| Formula | Space group | Theory | Remark | Energy of formation [eV per atom] |
|---|---|---|---|---|
| Ag5Cu4 | No. 146 | vdW-DF-C09 | doubtful: it includes the strain energy of another functional's geometry | 0.12 |
| ScHf4Zn5 | No. 123 | PET-OMat-S (machine-learned potential) | - | -0.23 |
| Mg2PtAl | No. 194 | hybrid DFT (HSE06) | doubtful: it includes the strain energy of another functional's geometry | -0.80 |
| KTlTe2 | No. 140 | rSCAN | doubtful: it includes the strain energy of another functional's geometry | -0.65 |